Task: estimate the r2SCANh result for rhombohedral RhAgSe₂ [R3m, no. 160].
Answer: calculated minimum direct band gap 1.26 eV, calculated E_g (with SOC) 0.88 eV, density 7.39 g/cc and formation energy with respect to competing phases 3 meV atom⁻¹